| Formula | Symmetry | Theory | Result |
|---|---|---|---|
| Gd2BiI2 | P-3m1 | r2SCAN+rVV10 | nearest neighbours (Gd–Bi) 3.09 Å; nearest neighbours (Gd–I) 3.18 Å |
| BaMn(PO4)F2 | P21/c | r2SCAN+U | largest spin moment within a sphere 3.33 μB; best other order less best altermagnet -1.7 meV per magnetic atom |